Within r²SCAN, LiZn2GaSe4 (I-42m) is found to have a calculated band gap Eg of 2.23 eV.
Within GW (G0W0@r2SCAN), monoclinic Lu2Hf2O7 (lutetium hafnate) (C2/m, #12) (start: r²SCAN) is found to have a calculated band gap Eg of 6.30 eV.
orthorhombic Tl3VO4 (thallium(I) orthovanadate) (Imm2, #44) was studied in r²SCAN, where its calculated band gap Eg equals 2.81 eV.
Ca2Cl3F (Ibam) was studied in HSE06, where its calculated band gap Eg equals 6.23 eV.
tetragonal In8Cu7GeTe16 (I-4, #82) (spin-restricted) was studied in HSEsol, where its calculated band gap Eg equals 0.00 eV.
Within HSE06, SrMg2Ga2N4 (C2/m) is found to have a calculated band gap Eg of 2.85 eV.
Within r²SCAN, orthorhombic GeF2 (germanium difluoride) (P212121, #19) is found to have a calculated band gap Eg of 4.51 eV.
Within r2SCAN+rVV10, monoclinic TaHfSe4 (C2/m, #12) is found to have a calculated band gap Eg of 0.00 eV.